First-principles data

| Compound | Case | Functional | Result |
|---|---|---|---|
| gas-phase formation of SnH$_2$(CH$_3$)$_2$ and CH$_4$ from SnH(CH$_3$)$_3$ and H$_2$ by protonolysis | - | ωB97M-V//ωB97X-D3(BJ) | transmission coefficient κ (Eckart tunneling, highest TS, 100 °C) 140; transmission coefficient κ (Eckart tunneling, highest TS, 200 °C) 7; transmission coefficient κ (Eckart tunneling, highest TS, 300 °C) 3.1; transmission coefficient κ (Eckart tunneling, highest TS, 400 °C) 2.2 |
| gas-phase insertion reaction of GeH$_2$ with SiCl(CH$_3$)$_3$ giving CH$_3$GeH$_2$SiCl(CH$_3$)CH$_3$ | - | ωB97M-V//ωB97X-D3(BJ) | transmission coefficient κ (Eckart tunneling, highest TS, 100 °C) 1; transmission coefficient κ (Eckart tunneling, highest TS, 200 °C) 1; transmission coefficient κ (Eckart tunneling, highest TS, 300 °C) 1; transmission coefficient κ (Eckart tunneling, highest TS, 400 °C) 1 |
| the gas-phase protolysis MoOCl2I2 + HI → MoOClI3 + HCl | - | ωB97M-V//ωB97X-D3(BJ) | transmission coefficient κ (Eckart tunneling, highest TS, 100 °C) 1.1; transmission coefficient κ (Eckart tunneling, highest TS, 200 °C) 1; transmission coefficient κ (Eckart tunneling, highest TS, 300 °C) 1; transmission coefficient κ (Eckart tunneling, highest TS, 400 °C) 1 |
| gas-phase formation of Nb(NH$_2$)$_2$F$_3$ and HF from Nb(NH$_2$)F$_4$ and NH$_3$ by protonolysis | - | ωB97M-V//ωB97X-D3(BJ) | transmission coefficient κ (Eckart tunneling, highest TS, 100 °C) 1; transmission coefficient κ (Eckart tunneling, highest TS, 200 °C) 1; transmission coefficient κ (Eckart tunneling, highest TS, 300 °C) 1; transmission coefficient κ (Eckart tunneling, highest TS, 400 °C) 1 |
| gas-phase ligand exchange PtH2(MeCp)(CH3) + SiH4 → PtH3(MeCp) + SiH3CH3 | - | ωB97M-V//ωB97X-D3(BJ) | transmission coefficient κ (Eckart tunneling, highest TS, 100 °C) 1.1; transmission coefficient κ (Eckart tunneling, highest TS, 200 °C) 1; transmission coefficient κ (Eckart tunneling, highest TS, 300 °C) 1; transmission coefficient κ (Eckart tunneling, highest TS, 400 °C) 1 |
| gas-phase formation of NbCl$_3$F$_2$ and HCl from NbCl$_4$F and HF by protonolysis | - | ωB97M-V//ωB97X-D3(BJ) | transmission coefficient κ (Eckart tunneling, highest TS, 100 °C) 1.2; transmission coefficient κ (Eckart tunneling, highest TS, 200 °C) 1.1; transmission coefficient κ (Eckart tunneling, highest TS, 300 °C) 1.1; transmission coefficient κ (Eckart tunneling, highest TS, 400 °C) 1.1 |
| Ga(CH$_3$CH)(C$_2$H$_5$)$_2$ + CHF$_3$ abstraction channel of the gas-phase Ga(C$_2$H$_5$)$_3$ + CF$_3$ reaction | - | ωB97M-V//ωB97X-D3(BJ) | transmission coefficient κ (Eckart tunneling, highest TS, 100 °C) 2.8; transmission coefficient κ (Eckart tunneling, highest TS, 200 °C) 1.9; transmission coefficient κ (Eckart tunneling, highest TS, 300 °C) 1.6; transmission coefficient κ (Eckart tunneling, highest TS, 400 °C) 1.4 |
| the gas-phase protolysis W(CH3O)Cl5 + CH3OH → W(CH3O)2Cl4 + HCl | - | ωB97M-V//ωB97X-D3(BJ) (ωB97X-V for some structures) | transmission coefficient κ (Eckart tunneling, highest TS, 100 °C) 1; transmission coefficient κ (Eckart tunneling, highest TS, 200 °C) 1; transmission coefficient κ (Eckart tunneling, highest TS, 300 °C) 1; transmission coefficient κ (Eckart tunneling, highest TS, 400 °C) 1 |
| gas-phase oxygen transfer Rh(hfac)(CO)2 + N2O → RhO(hfac)(CO)2 + N2 | hfac: hexafluoroacetylacetonate | ωB97M-V//ωB97X-D3(BJ) | κ(Eckart, 100 °C) at the highest triplet-path TS 1.3; κ(Eckart, 200 °C) at the highest triplet-path TS 1.2; κ(Eckart, 300 °C) at the highest triplet-path TS 1.1; κ(Eckart, 400 °C) at the highest triplet-path TS 1.1 |
| the gas-phase insertion SiCl4 + SiHCl → SiHCl2SiCl3 | - | ωB97M-V//ωB97X-D3(BJ) | transmission coefficient κ (Eckart tunneling, highest TS, 100 °C) 1; transmission coefficient κ (Eckart tunneling, highest TS, 200 °C) 1; transmission coefficient κ (Eckart tunneling, highest TS, 300 °C) 1; transmission coefficient κ (Eckart tunneling, highest TS, 400 °C) 1 |
| gas-phase addition Mo((CH3)3CN)2Cl2 + Si2H6 → Mo(SiH3NC(CH3)3)((CH3)3CN)(SiH3)Cl2 | - | ωB97M-V//ωB97X-D3(BJ) | transmission coefficient κ (Eckart tunneling, highest TS, 100 °C) 1.1; transmission coefficient κ (Eckart tunneling, highest TS, 200 °C) 1; transmission coefficient κ (Eckart tunneling, highest TS, 300 °C) 1; transmission coefficient κ (Eckart tunneling, highest TS, 400 °C) 1 |
| reaction MoBr$_4$(g) + SiHCl$_3$(g) → Mo(SiCl$_3$)Br$_3$(g) + HBr(g) | - | ωB97M-V//ωB97X-D3(BJ) (ωB97X-V for some structures) | transmission coefficient κ (Eckart tunneling, highest TS, 100 °C) 1.3; transmission coefficient κ (Eckart tunneling, highest TS, 200 °C) 1.2; transmission coefficient κ (Eckart tunneling, highest TS, 300 °C) 1.1; transmission coefficient κ (Eckart tunneling, highest TS, 400 °C) 1.1 |
| gas-phase protolysis Rh(cod)Cp + HBr → Rh(cod)Br + CpH | cod: 1,5-cyclooctadiene | ωB97M-V//ωB97X-D3(BJ) | transmission coefficient κ (Eckart tunneling, highest TS, 100 °C) 1; transmission coefficient κ (Eckart tunneling, highest TS, 200 °C) 1; transmission coefficient κ (Eckart tunneling, highest TS, 300 °C) 1; transmission coefficient κ (Eckart tunneling, highest TS, 400 °C) 1 |
| gas-phase protolysis Sc(MeCp)3 + HI → Sc(MeCp)2I + MeCpH | MeCpH: 1-methylcyclopentadiene | ωB97M-V//ωB97X-D3(BJ) | transmission coefficient κ (Eckart tunneling, highest TS, 100 °C) 1; transmission coefficient κ (Eckart tunneling, highest TS, 200 °C) 1; transmission coefficient κ (Eckart tunneling, highest TS, 300 °C) 1; transmission coefficient κ (Eckart tunneling, highest TS, 400 °C) 1 |
| reaction SnCl$_2$(g) + Si$_2$Cl$_6$(g) → Sn(SiCl$_3$)Cl(g) + SiCl$_4$(g) | - | ωB97M-V//ωB97X-D3(BJ) | transmission coefficient κ (Eckart tunneling, highest TS, 100 °C) 1; transmission coefficient κ (Eckart tunneling, highest TS, 200 °C) 1; transmission coefficient κ (Eckart tunneling, highest TS, 300 °C) 1; transmission coefficient κ (Eckart tunneling, highest TS, 400 °C) 1 |
| the gas-phase protolysis W(CH3O)Br4 + CH3OH → W(CH3O)2Br3 + HBr | - | ωB97M-V//ωB97X-D3(BJ) | transmission coefficient κ (Eckart tunneling, highest TS, 100 °C) 1; transmission coefficient κ (Eckart tunneling, highest TS, 200 °C) 1; transmission coefficient κ (Eckart tunneling, highest TS, 300 °C) 1; transmission coefficient κ (Eckart tunneling, highest TS, 400 °C) 1 |
| the gas-phase ligand exchange RuCl4 + AlI3 → RuCl3I + AlClI2 | - | ωB97M-V//ωB97X-D3(BJ) | transmission coefficient κ (Eckart tunneling, highest TS, 100 °C) 1; transmission coefficient κ (Eckart tunneling, highest TS, 200 °C) 1; transmission coefficient κ (Eckart tunneling, highest TS, 300 °C) 1; transmission coefficient κ (Eckart tunneling, highest TS, 400 °C) 1 |
| gas-phase ligand exchange Rh(EtCp)(cod) + AlH3 → RhH(cod) + AlH2(EtCp) | cod: 1,5-cyclooctadiene | ωB97M-V//ωB97X-D3(BJ) | transmission coefficient κ (Eckart tunneling, highest TS, 100 °C) 1; transmission coefficient κ (Eckart tunneling, highest TS, 200 °C) 1; transmission coefficient κ (Eckart tunneling, highest TS, 300 °C) 1; transmission coefficient κ (Eckart tunneling, highest TS, 400 °C) 1 |
| the gas-phase protolysis Hf(CH3O)2Cl2 + CH3OH → Hf(CH3O)3Cl + HCl | - | ωB97M-V//ωB97X-D3(BJ) | transmission coefficient κ (Eckart tunneling, highest TS, 100 °C) 1; transmission coefficient κ (Eckart tunneling, highest TS, 200 °C) 1; transmission coefficient κ (Eckart tunneling, highest TS, 300 °C) 1; transmission coefficient κ (Eckart tunneling, highest TS, 400 °C) 1 |
| CoCl + SiCl$_4$ abstraction channel of the gas-phase CoCl$_2$ + SiCl$_3$ reaction | - | ωB97M-V//ωB97X-D3(BJ) | transmission coefficient κ (Eckart tunneling, highest TS, 100 °C) 1; transmission coefficient κ (Eckart tunneling, highest TS, 200 °C) 1; transmission coefficient κ (Eckart tunneling, highest TS, 300 °C) 1; transmission coefficient κ (Eckart tunneling, highest TS, 400 °C) 1 |
| gas-phase formation of SiBr$_3$SCH$_3$ and HBr from SiBr$_4$ and CH$_3$SH by protonolysis | - | ωB97M-V//ωB97X-D3(BJ) | transmission coefficient κ (Eckart tunneling, highest TS, 100 °C) 1.1; transmission coefficient κ (Eckart tunneling, highest TS, 200 °C) 1.1; transmission coefficient κ (Eckart tunneling, highest TS, 300 °C) 1; transmission coefficient κ (Eckart tunneling, highest TS, 400 °C) 1 |
| gas-phase formation of SiI$_3$OCH$_3$ and CH$_3$OH from SiI$_2$(OCH$_3$)$_2$ and HI by protonolysis | - | ωB97M-V//ωB97X-D3(BJ) | transmission coefficient κ (Eckart tunneling, highest TS, 100 °C) 1; transmission coefficient κ (Eckart tunneling, highest TS, 200 °C) 1; transmission coefficient κ (Eckart tunneling, highest TS, 300 °C) 1; transmission coefficient κ (Eckart tunneling, highest TS, 400 °C) 1 |
| gas-phase formation of Ga(CH$_3$CH$_2$O)(C$_2$H$_5$)$_2$ and C$_2$H$_6$ from Ga(C$_2$H$_5$)$_3$ and CH$_3$CH$_2$OH by protonolysis | - | ωB97M-V//ωB97X-D3(BJ) | transmission coefficient κ (Eckart tunneling, highest TS, 100 °C) 3.6; transmission coefficient κ (Eckart tunneling, highest TS, 200 °C) 2.2; transmission coefficient κ (Eckart tunneling, highest TS, 300 °C) 1.7; transmission coefficient κ (Eckart tunneling, highest TS, 400 °C) 1.5 |
| MoOCl₃(g) + (CH₃)₂NNH₂(g) → MoO(CH₃N(CH₃)NH)Cl₂(g) + HCl(g) | - | ωB97M-V//ωB97X-D3(BJ) | transmission coefficient κ (Eckart tunneling, highest TS, 100 °C) 1; transmission coefficient κ (Eckart tunneling, highest TS, 200 °C) 1; transmission coefficient κ (Eckart tunneling, highest TS, 300 °C) 1; transmission coefficient κ (Eckart tunneling, highest TS, 400 °C) 1 |
| the gas-phase reaction MoCp2 + SiH3NHSiH3 → MoH(N(SiH3)2)Cp2 | second reactant: a molecular model of an imide bridge; surface modeled: silicon nitride | ωB97M-V//ωB97X-D3(BJ) | Eckart tunneling correction factor for the highest transition state on the singlet pathway at 100 °C 2.5; Eckart tunneling correction factor for the highest transition state on the singlet pathway at 200 °C 1.7; Eckart tunneling correction factor for the highest transition state on the singlet pathway at 300 °C 1.4; Eckart tunneling correction factor for the highest transition state on the singlet pathway at 400 °C 1.3 |
| metathesis reaction TiF$_4$ + BBr$_3$ → TiBrF$_3$ + BBr$_2$F in the gas phase | - | ωB97M-V//ωB97X-D3(BJ) | transmission coefficient κ (Eckart tunneling, highest TS, 100 °C) 1; transmission coefficient κ (Eckart tunneling, highest TS, 200 °C) 1; transmission coefficient κ (Eckart tunneling, highest TS, 300 °C) 1; transmission coefficient κ (Eckart tunneling, highest TS, 400 °C) 1 |
| gas-phase abstraction Mo(PhEt)2 + CH3 → Mo(cyclo[C(CHCH3)CHCHCHCHCH])(PhEt) + CH4 | PhEt: ethylbenzene | ωB97M-V//ωB97X-D3(BJ) | transmission coefficient κ (Eckart tunneling, highest TS, 100 °C) 10; transmission coefficient κ (Eckart tunneling, highest TS, 200 °C) 3.8; transmission coefficient κ (Eckart tunneling, highest TS, 300 °C) 2.4; transmission coefficient κ (Eckart tunneling, highest TS, 400 °C) 1.9 |
| gas-phase abstraction MoH2Cp2 + F → MoHCp2 + HF | - | ωB97M-V//ωB97X-D3(BJ) | transmission coefficient κ (Eckart tunneling, highest TS, 100 °C) 1; transmission coefficient κ (Eckart tunneling, highest TS, 200 °C) 1; transmission coefficient κ (Eckart tunneling, highest TS, 300 °C) 1; transmission coefficient κ (Eckart tunneling, highest TS, 400 °C) 1 |
| gas-phase protolysis Ru(Me-amd)2(CO)2 + CH3CH(CH3)OH → Ru(CH3CH(CH3)O)(Me-amd)(CO)2 + HMe-amd | HMe-amd: N,N'-dimethylacetamidine, Me-amd: N,N'-dimethylacetamidinate | ωB97M-V//ωB97X-D3(BJ) | transmission coefficient κ (Eckart tunneling, highest TS, 100 °C) 1; transmission coefficient κ (Eckart tunneling, highest TS, 200 °C) 1; transmission coefficient κ (Eckart tunneling, highest TS, 300 °C) 1; transmission coefficient κ (Eckart tunneling, highest TS, 400 °C) 1 |
| reaction SiH$_2$I$_2$(g) + SiHCl$_3$(g) → SiHI$_2$SiCl$_3$(g) + H$_2$(g) | - | ωB97M-V//ωB97X-D3(BJ) | transmission coefficient κ (Eckart tunneling, highest TS, 100 °C) 3.2; transmission coefficient κ (Eckart tunneling, highest TS, 200 °C) 1.9; transmission coefficient κ (Eckart tunneling, highest TS, 300 °C) 1.5; transmission coefficient κ (Eckart tunneling, highest TS, 400 °C) 1.4 |
| gas-phase insertion reaction of SiCl$_2$ with W(CH$_3$)$_6$ giving W(SiCl$_2$CH$_3$)(CH$_3$)$_5$ | - | ωB97M-V//ωB97X-D3(BJ) (ωB97X-V for some structures) | transmission coefficient κ (Eckart tunneling, highest TS, 100 °C) 1; transmission coefficient κ (Eckart tunneling, highest TS, 200 °C) 1; transmission coefficient κ (Eckart tunneling, highest TS, 300 °C) 1; transmission coefficient κ (Eckart tunneling, highest TS, 400 °C) 1 |
| gas-phase reaction Rh(EtCp)(CO)2 + OH ⟶ Rh(cyclo[C(CHCH$_3$)CHCHCHCH])(CO)$_2$ + H$_2$O, an abstraction | - | ωB97M-V//ωB97X-D3(BJ) | transmission coefficient κ (Eckart tunneling, highest TS, 100 °C) 1; transmission coefficient κ (Eckart tunneling, highest TS, 200 °C) 1; transmission coefficient κ (Eckart tunneling, highest TS, 300 °C) 1; transmission coefficient κ (Eckart tunneling, highest TS, 400 °C) 1 |